DFT results

* NaFeO2 in #166, (11-20) slab, 5.7 Å thick film: LDA (remark: doubtful) spin polarization P close to the Fermi level -20.04 %
* gamma-ZrH in P42/mmc, neutral H interstitial, 32-atom cell, Zr-rich: r2SCAN E_f 0.16 eV
* BaTi2As2O in #123, neutral titanium self-interstitial, 24-atom host supercell, chemical potentials taken from the elemental phases: PBE (remark: doubtful: it includes the strain energy of another functional's geometry) E_f 2.15 eV
* Hf2N2O in C2/m, (100) surface, 4.4 Å film: optB88-vdW electron affinity χ 3.30 eV
* ordered Al0.75In0.25N in #221, yttrium incorporated on the indium sublattice, 1 of 4 replaced: PBE calculated widest band gap in the vicinity of the Fermi level 1.775 eV, calculated energy of the lowest unoccupied state relative to the highest occupied state 1.775 eV
* CeNi2SiGe in #107: SevenNet-l3i5 (machine-learned potential) ΔEf -0.75 eV atom⁻¹
* wurtzite ZnS in P63mc, (11-20) surface, 7.7 Å film: PW91+U ionization potential (IP) 6.53 eV; vs measured: ZnS (phase not stated): ionisation energy = 7.5 eV
* 2H beta-GaSe, germanium incorporated on the gallium sublattice, (0001)-oriented, in-plane biaxial strain of -0.8%, 1 of 16 sites doped: r2SCAN+D3(BJ) (remark: doubtful: the moment doesn't fit the electron count, so bands are partly filled on this k-mesh) total magnetization of the cell 0.556 μB, max. atomic spin moment ms 0.074 μB
* β-Si3N4 in #176, (0001) slab, 4.4 Å thick film: PBE calculated bandgap 1.20 eV; vs measured: bulk Si3N4 (amorphous): band gap = 5.0 eV (approximate value)
* ε-FeSi-type NiSi: LDA N(E) within ~0.2 eV of EF 0.331 states/eV per atom
* NbWMo2Se8 in #187: rev-vdW-DF2 N(E) within ~0.4 eV of EF 0.252 states/eV per atom
* VMoCo3Ni in #5: revPBE total magnetic moment per atom 0.38 μB/atom